Be₂ZnS₃ [Fdd2, no. 43]
functional: r²SCAN, of the electrons alone, at long wavelengths
optical birefringence: 0.014
refraction index: 2.267

SnS₂ [Fd3̄m, no. 227]
functional: r²SCAN, of the electrons alone, at long wavelengths
optical birefringence: 0.000
refraction index: 2.539
expt.: SnS2 (CdI2 type, P-3m1): size of the birefringence = 0.69 (single crystal, at 690 nm); SnS2 (P-3m1): refractive index = 2.16 (at 589 nm, least principal value)

ordered Hf₀.₈₇₅Ti₀.₁₂₅O₂ [P1̄, no. 2]
functional: r²SCANh, of the electrons alone, at long wavelengths
optical birefringence: 0.083
refraction index: 2.135

GaInAg₂S₄ [I4̄, no. 82]
functional: r²SCANh, of the electrons alone, at long wavelengths
optical birefringence: 0.033
refraction index: 2.423

ordered Mg₀.₅Hg₀.₅Se [Pmn2₁, no. 31]
functional: r²SCAN, of the electrons alone, at long wavelengths
optical birefringence: 0.128
refraction index: 2.593

GaMg₂CuS₄ [Pmn2₁, no. 31]
functional: B3LYP, of the electrons alone, at long wavelengths
optical birefringence: 0.051
refraction index: 2.166

Dy₂SrO₄ [Pnma, no. 62]
functional: r²SCAN0, of the electrons alone, at long wavelengths
optical birefringence: 0.044
refraction index: 1.893

Ca₃Tl₄O₉ [Cm, no. 8]
functional: r²SCAN0, of the electrons alone, at long wavelengths
optical birefringence: 0.030
refraction index: 2.113

Sr3GeO5 [I4cm]
functional: r²SCAN, of the electrons alone, at long wavelengths
optical birefringence: 0.017
refraction index: 1.848

Gd₃AsO₇ [Pnma, no. 62]
functional: HSE06, on the structure from r²SCAN, of the electrons alone, at long wavelengths
optical birefringence: 0.033
refraction index: 2.006

TiGa₄O₈ [C2/m, no. 12]
functional: r²SCANh, of the electrons alone, at long wavelengths
optical birefringence: 0.141
refraction index: 1.971

Cd₃Te₂O₆Cl₂ [C2/m, no. 12]
functional: r²SCAN, of the electrons alone, at long wavelengths
optical birefringence: 0.120
refraction index: 1.936

alpha-NbO2 [I41/a]
functional: r²SCANh, of the electrons alone, at long wavelengths
optical birefringence: 0.180
refraction index: 2.747

HgMgGe₂P₄ [I4̄, no. 82]
functional: r²SCANh, of the electrons alone, at long wavelengths
optical birefringence: 0.018
refraction index: 3.152

ordered Mg₀.₂Zn₀.₈O [Cmc2₁, no. 36]
functional: r²SCANh, of the electrons alone, at long wavelengths
optical birefringence: 0.020
refraction index: 1.901

DyO₄N [Pcca, no. 54]
functional: r²SCANh, of the electrons alone, at long wavelengths
optical birefringence: 0.049
refraction index: 1.767

CaGeTe₂ [Pm, no. 6]
functional: HSE06, of the electrons alone, at long wavelengths
optical birefringence: 0.682
refraction index: 3.383

α-KNO₃
functional: r²SCANh, of the electrons alone, at long wavelengths
optical birefringence: 0.156
refraction index: 1.431
expt.: size of the birefringence = 0.172 (niter, single crystal, at 589 nm), refractive index = 1.335 (at 589 nm, lower of two listed indices)

Lu₂SrO₄ [Pnma, no. 62]
functional: r²SCAN, of the electrons alone, at long wavelengths
optical birefringence: 0.054
refraction index: 1.982

Lu4As2O9 [P1]
functional: r²SCANh, of the electrons alone, at long wavelengths
optical birefringence: 0.080
refraction index: 1.853

V₂CoMg₂O₈ [Cmce, no. 64]
functional: HSE06, on the structure from r²SCAN+U, of the electrons alone, at long wavelengths
optical birefringence: 0.098
refraction index: 1.966

alpha-MoNiO₄
functional: HSE06, on the structure from r²SCAN+U, of the electrons alone, at long wavelengths
optical birefringence: 0.090
refraction index: 2.088

tetragonal Y₂Ge₂O₇
functional: r²SCAN, of the electrons alone, at long wavelengths
optical birefringence: 0.013
refraction index: 1.868
expt.: refractive index = 1.84

B3 ZnO
functional: r²SCAN, of the electrons alone, at long wavelengths
optical birefringence: 0.000
refraction index: 2.119
expt.: ZnO (P63mc): refractive index = 2.008 (298 K); ZnO (zincite, P63mc): size of the birefringence = 0.016 (at 589 nm, uniaxial positive)

Ta₂AlO₆ [Cmmm, no. 65]
functional: r²SCAN0, of the electrons alone, at long wavelengths
optical birefringence: 0.356
refraction index: 2.191

SmNaS₂ [R3̄m, no. 166]
functional: HSEsol, of the electrons alone, at long wavelengths
optical birefringence: 0.266
refraction index: 2.205

Fe9O10 [P-1]
functional: HSE06, on the structure from r²SCAN+U, of the electrons alone, at long wavelengths
optical birefringence: 0.308
refraction index: 2.392

SnZn₂S₄ [I4̄2m, no. 121]
functional: r²SCANh, of the electrons alone, at long wavelengths
optical birefringence: 0.057
refraction index: 2.311

scheelite-type YAsO4 [I41/a]
functional: r²SCAN, of the electrons alone, at long wavelengths
optical birefringence: 0.039
refraction index: 1.921

Zn₂CdTe₃ [Cc, no. 9]
functional: HSEsol, of the electrons alone, at long wavelengths
optical birefringence: 0.011
refraction index: 2.720

CaTlCsO₃ [Cmcm, no. 63]
functional: r²SCAN0, of the electrons alone, at long wavelengths
optical birefringence: 0.070
refraction index: 1.895

GaAgGeSe₄ [I4̄, no. 82]
functional: r²SCANh, of the electrons alone, at long wavelengths
optical birefringence: 0.008
refraction index: 2.633